Calculated properties

Task: estimate the PET-OMat-S (machine-learned potential) result for NiCo4Pd (P3m1).
Answer: lowest zone-centre optic mode frequency (negative when imaginary) 64.28 cm⁻¹

Task: estimate the GGA-PBEsol result for La₂Pd₄Al₃Si (P-4m2, no. 115) (under biaxial strain of +2.4% in the (100) plane).
Answer: mean atomic volume 19.3 Å³ per atom